C8H10O3 in P-1
functional: r2SCAN+rVV10
CBM effective mass: 5.00 m_e

SrCrF4 in I4/mcm
functional: r2SCAN+U
CBM effective mass: 2.00 m_e

Pb2ThCl8 in Cm
functional: r2SCAN+rVV10
CBM effective mass: 1.10 m_e

Ba7H12Cl2 in P-6
functional: DFT-r2SCAN
CBM effective mass: 1.70 m_e

Pb2Cu(BO3)2 in P21/c
functional: DFT-r2SCAN
CBM effective mass: 6.30 m_e

PtAu2F6 in P21/c
functional: r2SCAN+rVV10
CBM effective mass: 2.00 m_e

PbHgMnCl6 in P-31c
functional: r2SCAN+U+rVV10
CBM effective mass: 1.70 m_e

LiAg5F8 in C2
functional: DFT-r2SCAN
CBM effective mass: 9.10 m_e

BaCaTe4 in P4/nbm
functional: r2SCAN+rVV10
CBM effective mass: 0.49 m_e

C12H8N4O9 in P-1
functional: r2SCAN+rVV10
CBM effective mass: 7.20 m_e

Na3USn2S6 in C2/m
functional: DFT-r2SCAN
CBM effective mass: 17.00 m_e

Tl2BaS2 in R-3m
functional: r2SCAN+rVV10
CBM effective mass: 0.54 m_e

RbNaZn2Br6 in C2/c
functional: r2SCAN+rVV10
CBM effective mass: 0.42 m_e

Rb4Y3UTe8 in R-3m
functional: r2SCAN+rVV10
CBM effective mass: 0.51 m_e

CaCu2O4 in Pmna
functional: DFT-r2SCAN
CBM effective mass: 1.60 m_e

Na2AgICl6 in P1
functional: r2SCAN+rVV10
CBM effective mass: 0.89 m_e